Relaxed structures from a DFT study of SiH3N(CH3)2 adsorbed on Co/Si-terminated CoSi(100) precovered with 1.9 (EtCp) per nm²

They can include metastable forms and reference structures, such as a clean host or a free molecule. Learned potentials proposed many of the starting structures, and made any amorphous part.

A slab (C23Co64H36NSi65), relaxed in rev-vdW-DF2 with the first 64 atoms held:
189
Lattice="12.4992 0 0 0 12.4992 0 0 0 27.5" pbc="T T F"
Co 0 2.219 6
Co 6.25 2.219 6
Co 3.125 5.344 6
Co 9.374 5.344 6
Co 0 8.469 6
Co 6.25 8.469 6
Co 3.125 11.594 6
Co 9.374 11.594 6
Si 0.983 0 6.055
Si 7.232 0 6.055
Si 4.107 3.125 6.055
Si 10.357 3.125 6.055
Si 0.983 6.25 6.055
Si 7.232 6.25 6.055
Si 4.107 9.374 6.055
Si 10.357 9.374 6.055
Si 4.687 0.58 6.874
Si 10.937 0.58 6.874
Co 2.468 1.562 6.929
Co 8.718 1.562 6.929
Si 1.562 3.704 6.874
Si 7.812 3.704 6.874
Co 5.593 4.687 6.929
Co 11.842 4.687 6.929
Si 4.687 6.829 6.874
Si 10.937 6.829 6.874
Co 2.468 7.812 6.929
Co 8.718 7.812 6.929
Si 1.562 9.954 6.874
Si 7.812 9.954 6.874
Co 5.593 10.937 6.929
Co 11.842 10.937 6.929
Co 4.687 2.468 8.21
Co 10.937 2.468 8.21
Co 1.562 5.593 8.21
Co 7.812 5.593 8.21
Co 4.687 8.718 8.21
Co 10.937 8.718 8.21
Co 1.562 11.842 8.21
Co 7.812 11.842 8.21
Si 0.58 1.562 8.264
Si 6.829 1.562 8.264
Si 3.704 4.687 8.264
Si 9.954 4.687 8.264
Si 0.58 7.812 8.264
Si 6.829 7.812 8.264
Si 3.704 10.937 8.264
Si 9.954 10.937 8.264
Co 5.344 0 9.138
Co 11.594 0 9.138
Si 3.125 0.983 9.084
Si 9.374 0.983 9.084
Co 2.219 3.125 9.138
Co 8.469 3.125 9.138
Si 0 4.107 9.084
Si 6.25 4.107 9.084
Co 5.344 6.25 9.138
Co 11.594 6.25 9.138
Si 3.125 7.232 9.084
Si 9.374 7.232 9.084
Co 2.219 9.374 9.138
Co 8.469 9.374 9.138
Si 0 10.357 9.084
Si 6.25 10.357 9.084
Co 0.018 2.227 10.425
Co 6.269 2.228 10.421
Co 3.143 5.343 10.419
Co 9.4 5.347 10.415
Co 0.011 8.466 10.417
Co 6.256 8.464 10.425
Co 3.14 11.592 10.419
Co 9.389 11.604 10.428
Si 7.242 0.004 10.491
Si 4.112 3.132 10.476
Si 10.373 3.133 10.497
Si 0.982 6.244 10.491
Si 7.234 6.26 10.479
Si 4.103 9.356 10.501
Si 10.35 9.364 10.488
Si 0.985 12.495 10.48
Si 4.71 0.568 11.287
Si 10.952 0.571 11.309
Co 2.487 1.545 11.306
Si 1.58 3.674 11.335
Si 7.841 3.699 11.291
Co 5.599 4.68 11.329
Si 10.95 6.801 11.331
Co 2.466 7.774 11.326
Co 8.709 7.784 11.328
Si 1.569 9.943 11.288
Si 7.809 9.948 11.295
Co 5.593 10.917 11.316
Co 11.842 10.915 11.306
Co 8.729 1.581 11.352
Co 11.862 4.672 11.359
Si 4.691 6.792 11.35
Co 4.748 2.478 12.585
Co 11.004 2.473 12.616
Co 1.606 5.572 12.586
Co 7.864 5.576 12.564
Co 4.684 8.67 12.606
Co 10.934 8.694 12.58
Co 1.597 11.862 12.589
Co 7.856 11.874 12.61
Si 0.598 1.54 12.802
Si 6.863 1.523 12.807
Si 3.703 4.646 12.84
Si 9.985 4.664 12.832
Si 9.973 10.899 12.841
Si 0.588 7.769 12.855
Si 6.825 7.758 12.866
Si 3.736 10.89 12.863
Si 3.239 0.873 13.391
Si 6.356 4.012 13.413
Co 2.18 9.347 13.384
Co 8.414 9.353 13.388
Si 0.073 10.271 13.415
Si 6.309 10.287 13.441
Co 5.351 12.429 13.444
Co 11.585 12.415 13.447
Si 9.478 0.923 13.467
Co 2.276 2.944 13.519
Co 11.634 6.135 13.513
Co 8.498 3.03 13.594
Si 0.148 4.045 13.617
Co 5.413 6.065 13.559
Si 3.122 7.169 13.598
Si 9.389 7.186 13.563
H 9.058 3.806 14.764
H 5.524 0.379 15.186
C 4.499 5.857 15.419
C 10.788 6.019 15.411
H 2.627 9.573 15.412
H 11.67 12.215 15.383
C 9.59 6.916 15.544
H 8.488 9.491 15.493
C 1.853 3.052 15.616
C 5.696 6.59 15.639
C 3.355 6.823 15.564
C 11.934 6.849 15.566
C 0.535 3.717 15.698
H 4.39 4.797 15.651
H 10.722 4.97 15.699
H 5.149 2.027 15.842
Si 7.932 2.75 15.806
H 0.451 6.512 15.751
H 7.743 11.879 15.84
C 1.616 1.683 15.911
H 2.786 3.568 15.857
H 6.656 6.128 15.867
H 2.391 0.922 16.009
H 2.427 6.465 16.027
H 8.676 6.511 15.993
C 10.12 8.208 16.009
C 11.487 8.174 15.951
C 5.683 1.101 16.093
C 0.23 1.466 16.125
C 12.091 2.705 16.055
H 0.454 4.734 16.08
C 5.329 7.934 16.051
C 3.966 8.06 16.085
H 12.153 9.015 16.136
H 4.712 10.771 16.11
H 11.02 2.855 16.183
H 7.014 3.849 16.276
H 6.043 8.725 16.278
C 9.24 9.366 16.326
H 9.82 10.302 16.35
C 12.027 0.172 16.365
N 7.049 1.314 16.367
C 3.164 9.278 16.368
H 1.169 11.255 16.428
C 7.758 0.093 16.691
H 9.07 2.692 16.789
H 8.804 0.311 16.948
H 11.089 0.371 16.909
H 5.172 0.564 16.913
C 3.971 10.468 16.866
H 2.341 9.034 17.066
H 3.325 11.332 17.075
C 0.362 11.618 17.081
H 12.248 10.755 17.375
H 7.937 8.204 17.644
C 8.473 9.164 17.641
H 7.281 12.102 17.559
H 7.737 9.963 17.81
H 4.508 10.214 17.794
H 0.817 12.037 17.992
H 9.174 9.156 18.489

A slab (C23Co64H36NSi65), relaxed in rev-vdW-DF2 with the first 64 atoms held:
189
Lattice="12.4992 0 0 0 12.4992 0 0 0 27.5" pbc="T T F"
Co 0 2.219 6
Co 6.25 2.219 6
Co 3.125 5.344 6
Co 9.374 5.344 6
Co 0 8.469 6
Co 6.25 8.469 6
Co 3.125 11.594 6
Co 9.374 11.594 6
Si 0.983 0 6.055
Si 7.232 0 6.055
Si 4.107 3.125 6.055
Si 10.357 3.125 6.055
Si 0.983 6.25 6.055
Si 7.232 6.25 6.055
Si 4.107 9.374 6.055
Si 10.357 9.374 6.055
Si 4.687 0.58 6.874
Si 10.937 0.58 6.874
Co 2.468 1.562 6.929
Co 8.718 1.562 6.929
Si 1.562 3.704 6.874
Si 7.812 3.704 6.874
Co 5.593 4.687 6.929
Co 11.842 4.687 6.929
Si 4.687 6.829 6.874
Si 10.937 6.829 6.874
Co 2.468 7.812 6.929
Co 8.718 7.812 6.929
Si 1.562 9.954 6.874
Si 7.812 9.954 6.874
Co 5.593 10.937 6.929
Co 11.842 10.937 6.929
Co 4.687 2.468 8.21
Co 10.937 2.468 8.21
Co 1.562 5.593 8.21
Co 7.812 5.593 8.21
Co 4.687 8.718 8.21
Co 10.937 8.718 8.21
Co 1.562 11.842 8.21
Co 7.812 11.842 8.21
Si 0.58 1.562 8.264
Si 6.829 1.562 8.264
Si 3.704 4.687 8.264
Si 9.954 4.687 8.264
Si 0.58 7.812 8.264
Si 6.829 7.812 8.264
Si 3.704 10.937 8.264
Si 9.954 10.937 8.264
Co 5.344 0 9.138
Co 11.594 0 9.138
Si 3.125 0.983 9.084
Si 9.374 0.983 9.084
Co 2.219 3.125 9.138
Co 8.469 3.125 9.138
Si 0 4.107 9.084
Si 6.25 4.107 9.084
Co 5.344 6.25 9.138
Co 11.594 6.25 9.138
Si 3.125 7.232 9.084
Si 9.374 7.232 9.084
Co 2.219 9.374 9.138
Co 8.469 9.374 9.138
Si 0 10.357 9.084
Si 6.25 10.357 9.084
Co 0.011 2.233 10.433
Co 6.278 2.222 10.415
Co 3.134 5.35 10.417
Co 9.389 5.348 10.422
Co 0.022 8.472 10.408
Co 6.271 8.474 10.414
Co 3.129 11.589 10.419
Co 9.388 11.604 10.426
Si 4.113 3.122 10.48
Si 10.359 3.142 10.508
Si 0.981 6.246 10.494
Si 7.236 6.235 10.492
Si 4.108 9.386 10.483
Si 10.36 9.386 10.478
Si 0.974 12.479 10.504
Si 7.235 12.491 10.503
Si 4.695 0.558 11.281
Si 10.944 0.576 11.301
Co 2.481 1.519 11.306
Si 1.578 3.689 11.292
Co 5.607 4.653 11.311
Si 4.704 6.825 11.277
Si 10.948 6.817 11.29
Co 2.48 7.803 11.321
Co 8.719 7.806 11.318
Si 1.569 9.927 11.343
Si 7.825 9.932 11.345
Co 5.599 10.904 11.32
Co 11.844 10.9 11.327
Co 8.729 1.559 11.351
Si 7.836 3.677 11.35
Co 11.828 4.697 11.381
Co 4.756 2.472 12.565
Co 10.996 2.503 12.627
Co 1.589 5.573 12.607
Co 7.834 5.562 12.603
Co 4.747 8.746 12.576
Co 10.991 8.701 12.557
Co 1.57 11.803 12.616
Co 7.825 11.809 12.608
Si 0.619 1.533 12.847
Si 6.867 1.539 12.832
Si 3.745 4.671 12.822
Si 0.609 7.794 12.797
Si 6.857 7.813 12.814
Si 9.974 4.643 12.939
Si 3.717 10.897 12.88
Si 9.972 10.889 12.88
Si 3.225 0.892 13.434
Co 2.297 3.024 13.359
Co 5.338 6.231 13.361
Si 3.245 7.143 13.411
Si 9.437 7.128 13.406
Co 5.324 12.469 13.366
Co 11.573 12.465 13.381
Si 9.472 0.89 13.463
Si 0.13 4.012 13.529
Co 2.276 9.216 13.526
Co 8.543 9.22 13.541
Co 8.505 2.995 13.594
Si 6.268 4.063 13.554
Co 11.601 6.22 13.58
Si 0.018 10.306 13.613
Si 6.276 10.325 13.605
H 11.538 7.1 14.81
C 7.487 2.781 15.433
H 2.207 3.041 15.427
H 5.436 6.458 15.387
C 1.39 8.887 15.36
C 7.642 8.969 15.392
C 6.26 3.639 15.519
N 0.25 3.884 15.512
H 7.45 1.708 15.599
H 11.152 2.503 15.634
H 2.143 4.85 15.566
H 1.333 7.816 15.55
H 7.573 7.899 15.576
C 2.529 9.691 15.645
C 0.185 9.762 15.569
C 8.801 9.752 15.645
C 6.457 9.872 15.573
Si 11.919 5.549 15.678
H 5.477 0.059 15.83
H 5.301 3.182 15.788
C 8.587 3.608 15.766
H 3.526 9.291 15.826
H 9.787 9.335 15.845
H 0.265 1.827 15.854
C 1.676 3.915 15.894
H 11.757 9.293 15.914
H 9.568 3.241 16.044
H 5.523 9.44 15.95
C 12.127 2.688 16.095
C 6.705 4.899 16.126
C 8.365 11.049 16.138
H 11.606 12.37 16.077
C 8.076 4.896 16.186
C 2.063 10.95 16.2
C 6.995 11.096 16.188
C 0.693 10.954 16.259
C 5.795 6.049 16.383
H 9.032 11.862 16.428
H 8.69 5.742 16.494
H 2.706 11.765 16.532
H 10.762 5.248 16.573
H 0.407 6.235 16.58
C 6.124 12.204 16.672
H 4.021 4.858 16.783
H 6.352 6.877 16.849
C 12.3 11.982 16.858
H 6.741 0.563 16.978
H 1.778 3.815 16.989
H 0.41 0.33 17.206
H 12.033 2.79 17.19
C 4.56 5.711 17.216
H 3.866 6.564 17.263
H 4.607 10.922 17.606
H 10.84 10.598 17.736
C 5.235 11.789 17.853
C 11.478 11.441 18.038
H 4.571 0.114 18.154
H 4.847 5.441 18.244
H 10.823 12.223 18.452
H 5.856 11.518 18.719
H 12.144 11.09 18.839

A slab (C23Co64H36NSi65), relaxed in rev-vdW-DF2 with the first 64 atoms held:
189
Lattice="12.4992 0 0 0 12.4992 0 0 0 27.5" pbc="T T F"
Co 0 2.219 6
Co 6.25 2.219 6
Co 3.125 5.344 6
Co 9.374 5.344 6
Co 0 8.469 6
Co 6.25 8.469 6
Co 3.125 11.594 6
Co 9.374 11.594 6
Si 0.983 0 6.055
Si 7.232 0 6.055
Si 4.107 3.125 6.055
Si 10.357 3.125 6.055
Si 0.983 6.25 6.055
Si 7.232 6.25 6.055
Si 4.107 9.374 6.055
Si 10.357 9.374 6.055
Si 4.687 0.58 6.874
Si 10.937 0.58 6.874
Co 2.468 1.562 6.929
Co 8.718 1.562 6.929
Si 1.562 3.704 6.874
Si 7.812 3.704 6.874
Co 5.593 4.687 6.929
Co 11.842 4.687 6.929
Si 4.687 6.829 6.874
Si 10.937 6.829 6.874
Co 2.468 7.812 6.929
Co 8.718 7.812 6.929
Si 1.562 9.954 6.874
Si 7.812 9.954 6.874
Co 5.593 10.937 6.929
Co 11.842 10.937 6.929
Co 4.687 2.468 8.21
Co 10.937 2.468 8.21
Co 1.562 5.593 8.21
Co 7.812 5.593 8.21
Co 4.687 8.718 8.21
Co 10.937 8.718 8.21
Co 1.562 11.842 8.21
Co 7.812 11.842 8.21
Si 0.58 1.562 8.264
Si 6.829 1.562 8.264
Si 3.704 4.687 8.264
Si 9.954 4.687 8.264
Si 0.58 7.812 8.264
Si 6.829 7.812 8.264
Si 3.704 10.937 8.264
Si 9.954 10.937 8.264
Co 5.344 0 9.138
Co 11.594 0 9.138
Si 3.125 0.983 9.084
Si 9.374 0.983 9.084
Co 2.219 3.125 9.138
Co 8.469 3.125 9.138
Si 0 4.107 9.084
Si 6.25 4.107 9.084
Co 5.344 6.25 9.138
Co 11.594 6.25 9.138
Si 3.125 7.232 9.084
Si 9.374 7.232 9.084
Co 2.219 9.374 9.138
Co 8.469 9.374 9.138
Si 0 10.357 9.084
Si 6.25 10.357 9.084
Co 0.019 2.227 10.419
Co 6.263 2.225 10.426
Co 3.15 5.348 10.409
Co 9.4 5.348 10.416
Co 0.013 8.461 10.42
Co 6.257 8.465 10.42
Co 3.138 11.61 10.43
Co 9.387 11.603 10.429
Si 0.985 0.018 10.499
Si 7.235 0.011 10.498
Si 4.111 3.113 10.508
Si 10.361 3.115 10.497
Si 0.988 6.261 10.475
Si 7.237 6.26 10.471
Si 4.101 9.356 10.496
Si 10.352 9.36 10.491
Si 4.699 0.569 11.302
Si 10.946 0.558 11.308
Si 1.579 3.698 11.286
Si 7.847 3.684 11.3
Co 5.606 4.675 11.319
Co 11.848 4.683 11.328
Si 4.702 6.802 11.339
Si 10.952 6.803 11.338
Co 2.47 7.78 11.328
Co 8.715 7.79 11.321
Si 1.568 9.944 11.291
Si 7.815 9.947 11.293
Co 5.597 10.898 11.3
Co 11.853 10.899 11.296
Co 8.735 1.546 11.365
Co 2.469 1.574 11.387
Co 4.73 2.442 12.647
Co 10.975 2.439 12.605
Co 1.618 5.585 12.555
Co 7.86 5.605 12.554
Co 4.691 8.679 12.606
Co 10.942 8.679 12.588
Co 1.606 11.867 12.598
Co 7.852 11.862 12.599
Si 3.744 4.684 12.785
Si 9.964 4.687 12.796
Si 3.728 10.909 12.84
Si 9.977 10.92 12.841
Si 0.619 1.548 12.904
Si 6.881 1.536 12.877
Si 0.589 7.758 12.87
Si 6.836 7.768 12.872
Si 0.086 4.02 13.415
Si 6.377 4.012 13.404
Co 2.182 9.346 13.388
Co 8.434 9.349 13.388
Si 0.072 10.272 13.414
Si 6.322 10.28 13.425
Co 5.371 12.417 13.371
Co 11.625 12.413 13.384
Co 8.502 3.082 13.517
Co 5.422 6.074 13.538
Si 3.207 0.863 13.578
Si 9.46 0.871 13.637
Co 2.246 3.122 13.559
Co 11.654 6.087 13.562
Si 3.146 7.183 13.595
Si 9.379 7.184 13.564
H 2.295 4.046 14.759
C 9.385 2.615 15.363
H 10.354 3.108 15.39
C 4.525 5.808 15.384
C 10.748 5.948 15.448
H 8.496 9.389 15.368
C 9.577 6.88 15.537
H 0.881 0.289 15.649
N 2.955 0.688 15.573
C 9.297 1.133 15.623
H 4.435 4.743 15.591
C 5.698 6.572 15.635
C 3.354 6.735 15.554
C 11.92 6.726 15.643
H 2.45 9.383 15.609
H 11.353 0.486 15.719
Si 2.584 2.515 15.663
C 8.14 3.215 15.677
H 10.66 4.902 15.728
H 1.911 11.348 15.725
H 5.05 0.837 15.796
H 6.673 6.137 15.85
H 8.004 4.273 15.9
H 0.398 6.308 15.879
H 2.421 6.327 15.962
H 8.641 6.523 15.981
C 11.508 8.078 15.981
C 10.14 8.162 15.985
H 9.905 10.278 16.003
H 4.394 11.687 15.965
C 5.288 7.884 16.106
C 3.921 7.958 16.141
C 1.815 12.387 16.062
C 4.215 0.248 16.201
C 7.936 0.966 16.17
C 7.278 2.16 16.202
H 12.186 8.914 16.155
C 9.3 9.377 16.168
C 10.463 0.512 16.388
H 3.787 2.993 16.425
H 5.967 8.696 16.37
H 7.517 12.493 16.438
H 6.249 2.331 16.521
C 3.075 9.12 16.509
H 1.448 2.564 16.648
H 10.223 11.963 16.615
H 3.71 9.994 16.712
H 1.775 12.435 17.165
H 4.172 0.383 17.296
H 11.173 2.268 17.488
H 1.504 7.988 17.531
C 8.581 9.444 17.521
H 7.909 10.314 17.57
C 10.817 1.245 17.685
H 7.985 8.538 17.702
C 2.146 8.863 17.7
H 1.492 9.728 17.89
H 11.612 0.715 18.231
H 9.938 1.316 18.343
H 9.314 9.532 18.337
H 2.737 8.676 18.609

A slab (C23Co64H36NSi65), relaxed in rev-vdW-DF2 with the first 64 atoms held:
189
Lattice="12.4992 0 0 0 12.4992 0 0 0 27.5" pbc="T T F"
Co 0 2.219 6
Co 6.25 2.219 6
Co 3.125 5.344 6
Co 9.374 5.344 6
Co 0 8.469 6
Co 6.25 8.469 6
Co 3.125 11.594 6
Co 9.374 11.594 6
Si 0.983 0 6.055
Si 7.232 0 6.055
Si 4.107 3.125 6.055
Si 10.357 3.125 6.055
Si 0.983 6.25 6.055
Si 7.232 6.25 6.055
Si 4.107 9.374 6.055
Si 10.357 9.374 6.055
Si 4.687 0.58 6.874
Si 10.937 0.58 6.874
Co 2.468 1.562 6.929
Co 8.718 1.562 6.929
Si 1.562 3.704 6.874
Si 7.812 3.704 6.874
Co 5.593 4.687 6.929
Co 11.842 4.687 6.929
Si 4.687 6.829 6.874
Si 10.937 6.829 6.874
Co 2.468 7.812 6.929
Co 8.718 7.812 6.929
Si 1.562 9.954 6.874
Si 7.812 9.954 6.874
Co 5.593 10.937 6.929
Co 11.842 10.937 6.929
Co 4.687 2.468 8.21
Co 10.937 2.468 8.21
Co 1.562 5.593 8.21
Co 7.812 5.593 8.21
Co 4.687 8.718 8.21
Co 10.937 8.718 8.21
Co 1.562 11.842 8.21
Co 7.812 11.842 8.21
Si 0.58 1.562 8.264
Si 6.829 1.562 8.264
Si 3.704 4.687 8.264
Si 9.954 4.687 8.264
Si 0.58 7.812 8.264
Si 6.829 7.812 8.264
Si 3.704 10.937 8.264
Si 9.954 10.937 8.264
Co 5.344 0 9.138
Co 11.594 0 9.138
Si 3.125 0.983 9.084
Si 9.374 0.983 9.084
Co 2.219 3.125 9.138
Co 8.469 3.125 9.138
Si 0 4.107 9.084
Si 6.25 4.107 9.084
Co 5.344 6.25 9.138
Co 11.594 6.25 9.138
Si 3.125 7.232 9.084
Si 9.374 7.232 9.084
Co 2.219 9.374 9.138
Co 8.469 9.374 9.138
Si 0 10.357 9.084
Si 6.25 10.357 9.084
Co 0.02 2.235 10.427
Co 6.26 2.231 10.423
Co 3.153 5.346 10.422
Co 9.396 5.348 10.42
Co 0.009 8.461 10.418
Co 6.262 8.463 10.419
Co 3.139 11.606 10.423
Co 9.389 11.591 10.418
Si 0.984 0.01 10.485
Si 7.235 0.002 10.482
Si 4.109 3.125 10.507
Si 10.365 3.13 10.495
Si 0.991 6.254 10.483
Si 7.232 6.251 10.492
Si 4.104 9.359 10.483
Si 10.354 9.357 10.491
Si 4.706 0.562 11.303
Si 10.946 0.574 11.296
Co 8.739 1.532 11.298
Si 1.605 3.69 11.33
Si 7.827 3.686 11.296
Co 11.861 4.689 11.337
Si 4.699 6.797 11.348
Si 10.953 6.803 11.346
Co 2.467 7.787 11.323
Co 8.72 7.778 11.328
Si 1.557 9.946 11.287
Si 7.82 9.944 11.286
Co 5.601 10.904 11.299
Co 11.845 10.909 11.293
Co 2.478 1.548 11.37
Co 5.604 4.675 11.361
Co 4.71 2.434 12.617
Co 10.998 2.491 12.617
Co 1.633 5.617 12.581
Co 7.875 5.59 12.589
Co 4.697 8.697 12.576
Co 10.945 8.693 12.593
Co 1.589 11.861 12.577
Co 7.87 11.872 12.587
Si 0.616 1.541 12.823
Si 6.857 1.537 12.847
Si 9.989 4.683 12.835
Si 3.722 10.922 12.816
Si 9.988 10.913 12.832
Si 3.729 4.654 12.866
Si 0.586 7.781 12.868
Si 6.837 7.773 12.856
Co 8.48 3.056 13.392
Si 0.129 4.055 13.437
Co 2.182 9.365 13.374
Co 8.445 9.357 13.375
Si 0.067 10.302 13.433
Si 6.34 10.273 13.42
Co 5.401 12.386 13.398
Co 11.588 12.444 13.396
Si 9.478 0.935 13.45
Si 6.372 4.014 13.472
Si 3.23 0.837 13.568
Co 2.219 3.059 13.565
Co 5.407 6.113 13.552
Co 11.66 6.108 13.567
Si 3.151 7.218 13.572
Si 9.396 7.195 13.582
H 5.471 0.024 15.276
H 8.761 9.556 15.315
C 1.885 2.05 15.424
C 10.719 5.899 15.433
C 4.497 6.039 15.445
H 2.433 9.626 15.375
C 2.793 0.862 15.516
C 9.566 6.856 15.545
H 0.808 1.958 15.552
H 10.599 4.838 15.647
C 5.693 6.77 15.645
C 3.356 7.004 15.552
H 4.372 4.985 15.655
C 11.901 6.648 15.673
C 2.644 3.188 15.79
H 2.382 12.387 15.807
H 0.37 6.206 15.908
H 6.657 6.317 15.865
H 10.958 1.945 16.017
H 2.219 4.16 16.037
H 8.625 6.492 15.974
H 2.416 6.67 16.008
C 5.33 8.132 15.997
C 3.965 8.268 16
H 10.8 10.871 16.002
C 4.036 1.362 16.122
H 6.803 2.017 16.096
C 11.513 7.995 16.062
C 10.146 8.109 16.058
C 3.953 2.73 16.221
H 6.041 8.935 16.196
C 3.172 9.509 16.223
H 3.826 10.394 16.167
C 5.243 0.513 16.292
H 12.215 8.798 16.29
C 9.308 9.317 16.286
H 4.767 3.368 16.563
C 10.043 10.565 16.743
H 12.38 0.106 16.83
H 7.343 0.497 16.84
C 6.504 1.207 16.781
H 9.354 11.412 16.877
H 5.014 12.128 16.915
H 8.48 9.071 16.977
C 10.874 2.32 17.056
H 9.878 2.78 17.16
H 11.638 3.118 17.188
C 2.368 9.514 17.529
H 1.714 8.633 17.599
H 1.738 10.414 17.599
H 10.554 10.391 17.703
H 6.353 1.639 17.782
C 12.291 0.518 17.855
H 0.675 1.167 18.027
N 11.033 1.229 18.001
H 3.045 9.5 18.396
H 12.34 12.176 18.562
H 8.806 1.708 19.258
Si 10.201 1.244 19.515
H 10.22 12.351 20.053
H 10.794 2.143 20.563

A slab (C23Co64H36NSi65), relaxed in rev-vdW-DF2 with the first 64 atoms held:
189
Lattice="12.4992 0 0 0 12.4992 0 0 0 27.5" pbc="T T F"
Co 0 2.219 6
Co 6.25 2.219 6
Co 3.125 5.344 6
Co 9.374 5.344 6
Co 0 8.469 6
Co 6.25 8.469 6
Co 3.125 11.594 6
Co 9.374 11.594 6
Si 0.983 0 6.055
Si 7.232 0 6.055
Si 4.107 3.125 6.055
Si 10.357 3.125 6.055
Si 0.983 6.25 6.055
Si 7.232 6.25 6.055
Si 4.107 9.374 6.055
Si 10.357 9.374 6.055
Si 4.687 0.58 6.874
Si 10.937 0.58 6.874
Co 2.468 1.562 6.929
Co 8.718 1.562 6.929
Si 1.562 3.704 6.874
Si 7.812 3.704 6.874
Co 5.593 4.687 6.929
Co 11.842 4.687 6.929
Si 4.687 6.829 6.874
Si 10.937 6.829 6.874
Co 2.468 7.812 6.929
Co 8.718 7.812 6.929
Si 1.562 9.954 6.874
Si 7.812 9.954 6.874
Co 5.593 10.937 6.929
Co 11.842 10.937 6.929
Co 4.687 2.468 8.21
Co 10.937 2.468 8.21
Co 1.562 5.593 8.21
Co 7.812 5.593 8.21
Co 4.687 8.718 8.21
Co 10.937 8.718 8.21
Co 1.562 11.842 8.21
Co 7.812 11.842 8.21
Si 0.58 1.562 8.264
Si 6.829 1.562 8.264
Si 3.704 4.687 8.264
Si 9.954 4.687 8.264
Si 0.58 7.812 8.264
Si 6.829 7.812 8.264
Si 3.704 10.937 8.264
Si 9.954 10.937 8.264
Co 5.344 0 9.138
Co 11.594 0 9.138
Si 3.125 0.983 9.084
Si 9.374 0.983 9.084
Co 2.219 3.125 9.138
Co 8.469 3.125 9.138
Si 0 4.107 9.084
Si 6.25 4.107 9.084
Co 5.344 6.25 9.138
Co 11.594 6.25 9.138
Si 3.125 7.232 9.084
Si 9.374 7.232 9.084
Co 2.219 9.374 9.138
Co 8.469 9.374 9.138
Si 0 10.357 9.084
Si 6.25 10.357 9.084
Co 0.025 2.227 10.428
Co 6.254 2.23 10.4
Co 9.389 5.338 10.421
Co 3.145 5.352 10.421
Co 0.008 8.46 10.42
Co 6.261 8.464 10.423
Co 3.14 11.607 10.421
Co 9.408 11.601 10.412
Si 0.995 0.009 10.498
Si 4.102 3.132 10.485
Si 10.368 3.129 10.494
Si 0.982 6.26 10.481
Si 7.232 6.25 10.495
Si 4.106 9.371 10.498
Si 10.353 9.35 10.495
Si 7.244 12.488 10.457
Si 4.685 0.559 11.317
Si 10.98 0.566 11.288
Co 8.739 1.557 11.326
Si 1.598 3.689 11.315
Si 7.833 3.681 11.306
Co 5.595 4.695 11.336
Co 11.845 4.68 11.337
Si 4.695 6.813 11.343
Co 2.463 7.793 11.325
Co 8.713 7.766 11.341
Si 1.566 9.949 11.29
Si 7.814 9.925 11.296
Co 5.595 10.932 11.326
Co 11.857 10.899 11.298
Co 2.484 1.546 11.385
Si 10.942 6.785 11.353
Co 7.883 11.841 12.535
Si 6.816 1.532 12.635
Co 4.694 2.467 12.575
Co 10.988 2.467 12.618
Co 7.85 5.537 12.597
Co 1.607 5.617 12.573
Co 4.697 8.699 12.591
Co 10.94 8.67 12.6
Co 1.624 11.859 12.597
Si 3.707 4.693 12.818
Si 9.997 10.883 12.836
Si 0.634 1.536 12.872
Si 9.943 4.61 12.875
Si 0.577 7.766 12.89
Si 6.828 7.77 12.875
Si 3.774 10.937 12.887
Si 9.53 0.834 13.411
Si 0.129 4.034 13.417
Si 6.296 4.015 13.439
Co 2.191 9.368 13.374
Co 8.431 9.352 13.396
Si 0.081 10.285 13.433
Co 11.621 12.418 13.397
Co 2.245 3.083 13.547
Si 6.333 10.318 13.469
Co 5.475 12.469 13.481
Si 3.248 0.848 13.649
Co 8.398 2.847 13.64
Co 5.384 6.112 13.57
Co 11.629 6.065 13.572
Si 3.132 7.218 13.573
Si 9.37 7.174 13.58
H 5.938 0.554 14.93
H 8.708 3.062 15.119
Si 7.398 1.557 15.225
H 8.809 9.562 15.347
C 3.08 2.484 15.442
C 10.659 5.838 15.412
H 2.419 9.64 15.39
H 4.076 2.92 15.513
C 4.438 6.01 15.454
C 9.525 6.819 15.533
C 2.86 1.003 15.587
H 11.496 2.918 15.577
H 10.501 4.78 15.62
C 3.307 6.992 15.554
H 8.128 0.345 15.731
C 1.856 3.142 15.702
H 4.296 4.959 15.693
C 11.857 6.559 15.673
C 5.641 6.737 15.653
H 0.312 6.093 15.922
H 6.603 6.287 15.886
C 1.464 0.893 16.045
H 1.768 4.199 15.961
H 8.578 6.469 15.961
H 2.358 6.67 15.999
C 5.29 8.102 16.003
C 3.928 8.251 16.007
H 3.621 0.419 16.119
C 0.88 2.13 16.123
C 11.493 7.907 16.086
C 10.13 8.049 16.075
H 10.854 10.783 16.122
H 11.013 0.576 16.201
H 7.194 4.266 16.217
H 6.009 8.899 16.196
C 3.152 9.504 16.238
H 3.819 10.381 16.194
H 0.966 12.442 16.235
H 12.21 8.689 16.335
C 9.318 9.268 16.324
C 11.979 2.49 16.485
N 6.73 2.271 16.654
C 10.083 10.472 16.845
C 11.12 1.341 16.987
C 6.727 3.674 17.015
H 8.465 9.022 16.983
H 9.411 11.326 17.005
H 10.109 1.688 17.248
H 11.999 3.318 17.219
H 5.701 4.051 17.186
H 6.176 0.361 17.354
C 2.346 9.504 17.543
C 6.101 1.418 17.649
H 1.681 8.629 17.603
H 1.729 10.411 17.625
H 5.029 1.665 17.773
H 10.582 10.239 17.799
H 11.561 0.859 17.874
H 7.299 3.841 17.948
H 3.023 9.469 18.41
H 6.591 1.537 18.633
